Computed values

La3Zn2Cd4 (C2/m)
functional: DFT-PBEsol
DOS within ~0.2 eV of EF: 0.762 states/eV per atom

V3PbC (Cmcm), 8 GPa
functional: LAK
DOS within ~0.2 eV of EF: 0.558 states/eV per atom

MoPtPdCu (F-43m), on the lattice of CoPtPdCu
functional: DFT-PBEsol
DOS within ~0.2 eV of EF: 1.003 states/eV per atom
mean carrier speed at the Fermi energy: 2.518 10⁵ m/s

Mn3Ni5 (Cmmm), uniaxial strain ε = +1% along [010]
functional: SOGGA
DOS within ~0.2 eV of EF: 0.835 states/eV per atom
near-EF spin polarization: 18.00 %
largest single-site spin moment (m_max): 3.299 Bohr magnetons

Ba2Zn2As2O (I4/mmm)
functional: DFT-PBEsol
DOS within ~0.2 eV of EF: 0.252 states/eV per atom

Mg3HgAu2 (P4/mmm), constrained to the Mg3IrAu2 lattice
functional: LAK
DOS within ~0.2 eV of EF: 0.235 states/eV per atom

MgPd2Ag (Fm-3m)
functional: DFT-r2SCAN
DOS within ~0.2 eV of EF: 0.193 states/eV per atom
Hill shear modulus: 27.29 GPa
polycrystalline Young's modulus (Hill): 76.24 GPa
total energy with respect to the P4/mmm structure: 6.80 meV/atom
polycrystalline Poisson's ratio ν (Hill average): 0.397

Ni2Co4Al3 (P-3m1), constrained to the Ti2Co4Al3 lattice
functional: DFT-PBEsol
DOS within ~0.2 eV of EF: 1.323 states/eV per atom
near-EF spin polarization: -60.35 %
elastic constant C11: 238.4 GPa
elastic constant C12: 80.92 GPa
elastic constant C13: 48.62 GPa
elastic constant C33: 190.3 GPa

Sr2MoRhO6 (R-3)
functional: DFT-PBEsol
DOS within ~0.2 eV of EF: 0.361 states/eV per atom

CdScRhPt (F-43m)
functional: DFT-PBEsol
DOS within ~0.2 eV of EF: 0.532 states/eV per atom
mean carrier speed at the Fermi energy: 3.891 10⁵ m/s
elastic constant C11: 152.3 GPa
elastic constant C12: 167.2 GPa
elastic constant C44: 84.42 GPa

U3Os2NiAl3 (P-62m)
functional: vdW-DF-cx+SOC
DOS within ~0.2 eV of EF: 1.824 states/eV per atom
largest single-site spin moment (m_max): 1.054 Bohr magnetons
maximum magnitude of the site-projected orbital moment: 1.394 Bohr magnetons

Cu8Ru (I4/mmm)
functional: r2SCAN+SOC
DOS within ~0.2 eV of EF: 0.642 states/eV per atom

Cu3AsTe4 (I-42m), shear strain of +3% between the [110] and [001] directions
functional: DFT-HSE06
DOS within ~0.2 eV of EF: 0.134 states/eV per atom

Au3VTe4 (P-42m)
functional: MN15-L
DOS within ~0.2 eV of EF: 0.190 states/eV per atom

UCuSn (P6_3/mmc), biaxial ε∥ = +1%, (0001) plane
functional: PBEsol+SOC
DOS within ~0.2 eV of EF: 1.554 states/eV per atom
largest single-site spin moment (m_max): 2.157 Bohr magnetons
maximum magnitude of the site-projected orbital moment: 1.068 Bohr magnetons

U2Fe2Sn (P4/mbm)
functional: DFT-r2SCAN
DOS within ~0.2 eV of EF: 0.604 states/eV per atom

Nb6V (R-3)
functional: DFT (LDA)
DOS within ~0.2 eV of EF: 1.522 states/eV per atom

Sr3Mg2Sb4 (C2/m)
functional: DFT-r2SCAN
DOS within ~0.2 eV of EF: 0.113 states/eV per atom

SiPd2 (I4/mmm), shear strain of +3.38% between the [100] and [001] directions
functional: DFT-PBEsol
DOS within ~0.2 eV of EF: 0.351 states/eV per atom
strain energy Es: 3.506 meV/atom
τ: 2.399 GPa

Ga3Al2PSb4 (R3m), ε = -3.6% along [11-20], all other strain components zero
functional: DFT (LDA)
DOS within ~0.2 eV of EF: 0.024 states/eV per atom

AlAuB4 (P6/mmm), constrained to the MgAuB4 lattice
functional: MS2
DOS within ~0.2 eV of EF: 0.131 states/eV per atom

TaWMoS6 (Cm)
functional: LDA (VWN)
remark: doubtful: the average over energy may be far from the value at the Fermi level itself, and can even change the other way
DOS within ~0.2 eV of EF: 0.314 states/eV per atom

Mn2Fe3Pt3 (R-3m), constrained to the Mn2Fe3Co3 lattice
functional: DFT-r2SCAN
DOS within ~0.2 eV of EF: 0.534 states/eV per atom
near-EF spin polarization: -33.19 %
largest single-site spin moment (m_max): 3.448 Bohr magnetons

ZrTaNi2Au2Al2 (P3m1)
functional: MS-PBEl
DOS within ~0.2 eV of EF: 0.427 states/eV per atom

Nb2MoSiGe5 (C2)
functional: DFT-r2SCAN
DOS within ~0.2 eV of EF: 0.332 states/eV per atom
Hill shear modulus: 125.9 GPa
polycrystalline Young's modulus (Hill): 301.3 GPa
polycrystalline Poisson's ratio ν (Hill average): 0.197
longitudinal acoustic velocity (polycrystalline average): 6.456 km s⁻¹
transverse wave speed cT in a polycrystalline solid: 3.966 km s⁻¹

Hf4PbC2Se (P-6m2)
functional: DFT-r2SCAN
DOS within ~0.2 eV of EF: 0.273 states/eV per atom

W5Ta (P4/mmm), biaxial ε∥ = +2%, (001) plane
functional: DFT-HSE06
DOS within ~0.2 eV of EF: 0.264 states/eV per atom

Sn5C4O (R-3m)
functional: DFT-r2SCAN
DOS within ~0.2 eV of EF: 0.188 states/eV per atom
elastic constant C11: 273.8 GPa
elastic constant C12: 74.85 GPa
elastic constant C13: 53.50 GPa
elastic constant C33: 277.8 GPa
elastic constant C44: 16.55 GPa

Ta2Ga (I4/mmm)
functional: DFT-r2SCAN
DOS within ~0.2 eV of EF: 0.766 states/eV per atom
mean carrier speed at the Fermi energy: 3.250 10⁵ m/s
Hill shear modulus: 78.93 GPa
polycrystalline Young's modulus (Hill): 207.5 GPa
elastic constant C11: 247.0 GPa
elastic constant C12: 184.9 GPa

Nb3CrAl2C2 (P3m1)
functional: BEEF-vdW
DOS within ~0.2 eV of EF: 0.450 states/eV per atom

B11 TiAg, uniaxial strain ε = +0.8% along [110]
functional: DFT-r2SCAN
DOS within ~0.2 eV of EF: 0.400 states/eV per atom
strain energy Es: 0.263 meV/atom
applied uniaxial stress (σ > 0 for tension): 0.587 GPa

AuNi2InSn4 (P-3m1), biaxial ε∥ = +0.5%, (11-20) plane
functional: optB88-vdW
DOS within ~0.2 eV of EF: 0.428 states/eV per atom